Computed values

Q: What does rev-vdW-DF2 give for the cyclic adsorbate cyclo[C(CH2CH3)CH2CH2CH2CH2CH] on a Mo(321) slab?
A: The adsorption zero-point energy difference, adsorbed minus free state is -0.07 eV, the net atoms-in-molecules (AIM) charge of the adsorbate is -0.62 e, the work function change upon adsorption at one adsorbate per 1.11 nm² is -0.81 eV and the highest-frequency harmonic mode of the adsorbate is 2987 1/cm.